Computed values

| formula | space group | functional | result |
|---|---|---|---|
| Am2Be2GeO7 | P-42_1m | DFT-r2SCAN | Ge NQCC (absolute value) 9.37 MHz; highest Ge NQR frequency 1.56 MHz |
| RuCa2O4 | Pbca | DFT-r2SCAN | Ru NQCC (absolute value) 106 MHz; highest Ru NQR frequency 31.7 MHz |